Computed values

We ran ωB97M-V/SMD//B3LYP-D4 on the aqueous Ga–P cleavage intermediate of Ga(OH)2(H2O)-PH2 (cluster model for GaP) with OH⁻ as the attacking species (3 further explicit waters, etchant at 1 mol/L, hydrolysis; at this point: with the bond broken and no new group other than water on the metal) and found that its partial charge on the central Ga from IAO population analysis is 1.37 e and its partial charge on the leaving phosphorus from intrinsic atomic orbital analysis is -0.65 e.
We ran ωB97M-V/SMD//B3LYP-D4 on the aqueous Ga–As cleavage intermediate of GaCl2(H2O)-AsH2 (cluster model for GaAs) with OH⁻ as the attacking species (3 further explicit waters, etchant at 1 mol/L, hydrolysis; at this point: with the bond broken and no new group other than water on the metal) and found that its partial charge on the central Ga from IAO population analysis is 1.07 e and its partial charge on the leaving arsenic from intrinsic atomic orbital analysis is -0.62 e.
When TS2 for Ga–As bond cleavage in Ga(OH)2(H2O)-AsH2 (GaAs cluster model) by aqueous OH⁻ (3 further explicit waters, etchant at 1 mol/L, hydrolysis; at this point: H transfer) is calculated with ωB97M-V/SMD//B3LYP-D4, the partial charge on the central Ga from IAO population analysis is 1.36 e and the partial charge on the leaving arsenic from intrinsic atomic orbital analysis is -0.44 e.